| Formula | Symmetry | Functional | Result |
|---|---|---|---|
| Al2NbPd3 | P4/mmm, tetragonal | r²SCAN | average Bader charge of Nb 0.93 e; average Bader charge of Pd -1.56 e; average Bader charge of Al 1.88 e |
| Au2P4Sr3 | C2/m, monoclinic | r²SCAN | mean interband ε″ (800–2500 nm) 11 |
| AsYZr | P4/nmm, tetragonal | r²SCAN | shortest Zr–As bond length 2.90 Å; shortest Y–As bond length 3.02 Å |
| Ir2NiPt | Pmm2, orthorhombic | r²SCAN | n(Ni 3d) per atom summed over filled states 8.8; band center ε_3d − EF of occupied Ni states -1.88 eV; n(Ir 5d) per atom summed over filled states 7.8; band center ε_5d − EF of occupied Ir states -3.91 eV; n(Pt 5d) per atom summed over filled states 8.9; band center ε_5d − EF of occupied Pt states -4.07 eV |
| O4PSc | P6_422, hexagonal | r²SCAN | shortest P–O bond length 1.53 Å; shortest Sc–O bond length 1.96 Å |
| HfP | R3m | r²SCAN | n(Hf 5d) per atom summed over filled states 3.1; n(P 3p) per atom summed over filled states 3.8; band center ε_3p − EF of occupied P states -4.21 eV |
| Li5ReO6 | C2/m | HSE | calculated band gap Eg 3.62 eV |
| Ag2MnS4Sb | Pmn2_1, orthorhombic | r²SCAN | saturation magnetization 0.24 T; spin polarisation P(EF) 89 % |
| K2CaH4 | I4/mmm | r2SCAN shifted to the HSE06 gap | direct absorption edge (α = 1 μm⁻¹) 4.64 eV; calculated blueshift of the absorption onset from the bandgap 0.08 eV; direct absorption edge (α = 10 μm⁻¹) 4.69 eV; α at 589 nm (direct transitions only) 0.00 per μm; theoretical maximum power conversion efficiency of a 0.5 μm thick solar cell from direct absorption 0.0 % |
| CsS3TmZn | Cmcm, orthorhombic | r2SCAN+rVV10 | n(Cs 5p) per atom summed over filled states 6.0; centroid of the occupied Cs 5p PDOS (E_VBM = 0) -7.56 eV; n(Tm 5d) per atom summed over filled states 1.9; n(Zn 3d) per atom summed over filled states 10; centroid of the occupied Zn 3d PDOS (E_VBM = 0) -6.12 eV; n(S 3p) per atom summed over filled states 5.0 |
| C5H9N2O8Sm | C222_1, orthorhombic | r2SCAN+rVV10 | average Bader charge of N -1.34 e; average Bader charge of H 0.27 e; average Bader charge of Sm 2.35 e; average Bader charge of C 1.64 e; average Bader charge of O -1.30 e |
| Bi2O4Sr | I4_1, tetragonal | HSE | calculated minimum direct band gap 3.53 eV; calculated energy gap including spin-orbit interaction 3.32 eV; calculated lowest direct bandgap including spin-orbit interaction 3.35 eV |